## monoclinic radium uranium nitride Ra4UN4 [C2/m, #12]
r2SCAN+rVV10 results
enthalpy of formation: -0.90 eV atom⁻¹

## rhombohedral La-Rh-Pt-Ga compound LaRhPt2Ga4 [R-3m, #166]
DFT (r2SCAN) results
enthalpy of formation: -0.81 eV atom⁻¹

## tetragonal La-Ni-Zn-Sn compound LaNiZnSn2 [P4/nmm, #129]
DFT (r2SCAN) results
enthalpy of formation: -0.58 eV atom⁻¹

## tetragonal Ba-In compound BaIn11 [I41/amd, #141]
DFT (r2SCAN) results
enthalpy of formation: -0.16 eV atom⁻¹

## monoclinic silver indium selenide AgIn5Se8 [C2, #5]
r2SCAN+rVV10 results
enthalpy of formation: -0.63 eV atom⁻¹

## Mg4Pd5Sn6 [R3m]
DFT (r2SCAN) results
enthalpy of formation: -0.52 eV atom⁻¹

## CaYPS [R3m]
DFT (r2SCAN) results
enthalpy of formation: -2.08 eV atom⁻¹

## rhombohedral potassium sodium plutonium chloride KNa2PuCl6 [R3, #146]
r2SCAN+U results
enthalpy of formation: -2.26 eV atom⁻¹

## tetragonal V-Ag-Au compound VAgAu2 [P4/mmm, #123]
DFT (r2SCAN) results
enthalpy of formation: -0.13 eV atom⁻¹

## tetragonal V-Ga compound V8Ga [I4/mmm, #139]
DFT (r2SCAN) results
enthalpy of formation: -0.10 eV atom⁻¹

## orthorhombic Sc-Cu-Ga compound Sc6Cu5Ga [Cmmm, #65]
DFT (r2SCAN) results
enthalpy of formation: -0.34 eV atom⁻¹

## hexagonal magnesium platinum gallium germanide Mg3PtGa3Ge2 [P-62m, #189]
DFT (r2SCAN) results
enthalpy of formation: -0.39 eV atom⁻¹

## trigonal barium arsenide Ba3As2 [P-3m1, #164]
r2SCAN+rVV10 results
enthalpy of formation: -1.33 eV atom⁻¹

## orthorhombic Ti-Ir-Cu compound Ti2IrCu [Cmcm, #63]
DFT (r2SCAN) results
enthalpy of formation: -0.58 eV atom⁻¹

## tetragonal Ti-Au-Zn compound TiAu4Zn3 [P4/mmm, #123]
DFT (r2SCAN) results
enthalpy of formation: -0.28 eV atom⁻¹

## rhombohedral sodium gallium neptunium sulfide Na3GaNp3S8 [R-3m, #166]
DFT (r2SCAN) results
enthalpy of formation: -1.64 eV atom⁻¹